DFT results

Crystal, Space group, Functional, Remark, Energy of mixing from Na2YScSe4 and Na2YScS4 in the P2/m structure [meV/atom]
Na2YScSe3S, Pm, WC, doubtful: it includes the strain energy of another functional's geometry, 1.823